Compound & Symmetry & Case & Method & Remark & Result \\
\hline
Br₂SeSr₂ & No. 166 & - & r2SCAN+D3(BJ) & - & calculated smallest direct gap 4.279 eV \\
Au-Cu compound Au₃Cu₁₃ & No. 38 & neutral Bᵢ, 32-site supercell & PBEsol+D3(BJ) & - & density of states within about 0.4 eV of the Fermi level 0.298 states/eV per atom \\
wurtzite BP & No. 186 & - & r²SCAN & - & lattice constant a 3.191 Å; lattice constant c 5.295 Å \\
Ta-Pd-Cu compound TaPd₂Cu & No. 139 & - & PET-OMAD-S (machine-learned potential) & - & shear modulus (Hill average) 72.64 GPa; Young's modulus (Hill average) 194.3 GPa; elastic constant C11 243.9 GPa; elastic constant C12 184.8 GPa; elastic constant C13 160.4 GPa; elastic constant C33 295.8 GPa \\
CuSn2 & Pnma & - & LDA & - & density of states within about 0.4 eV of the Fermi level 0.381 states/eV per atom \\
Ca₄Ge₃Mg₄Si & No. 107 & - & HSE06 & - & energy of mixing from CaMgGe and CaMgSi in the P4/nmm structure 0.122 meV/atom \\
La-Ag-In-Ga compound LaAgInGa & No. 216 & (110) surface, 5.0 Å thick & r²SCAN & - & electron affinity 3.3 eV \\
yttrium scandium indium nitride (YSc₃In₂N₆) & No. 5 & neutral V_Sc (site 2 of 3), 36-atom supercell, referenced to the pure elements & r²SCAN & - & formation energy 9.5 eV \\
lithium lead oxide (Li₂PbO₃) & - & (010) surface slab, ~14 Å thick, outermost Pb replaced by Zr & vdW-DF-cx & - & ionization energy 5.5 eV \\
Pb₅Se₃SnTe₃ & No. 8 & neutral Sn_Te (site 1 of 3), 36-site supercell & HSE06 & doubtful: the k-mesh, or the interpolation on it, may be too coarse & net spin moment of the cell 0.000 μB; largest spin moment on one atom 0.000 μB \\
Hf-Pd-Ni-Al compound HfPdNiAl & No. 164 & neutral Pd_Hf, 32-atom supercell, referenced to the pure elements & rev-vdW-DF2 & doubtful: it includes the strain energy of another functional's geometry & formation energy 1.9 eV \\
Ba₃Bi₂Li₃Sb & No. 189 & - & WC & - & hole mass (harmonic mean over directions) 0.155 m_e \\